Simulation summary

1. bare NiSi(010), in the setting Pnma, whose b is the shortest axis, surface Si atom (bonded to 4 Ni and Si, and to Cl and W of the adsorbate; 0.2 Å above the adsorbate-free surface's top heavy atom) beside intact adsorbed WOCl4, coverage 0.89 per nm²: r²SCAN+rVV10 (remark: the thin slab distorts; the surface is metastable, as it has a lower form; at best metastable, as a reacted form is lower) shortest bond length Si-Ni 2.33 Å, longest bond length Si-Ni 2.55 Å, bond length Si-Si 2.50 Å, bond length Si-Cl (to the adsorbate) 2.37 Å, bond length Si-W (to the adsorbate) 2.52 Å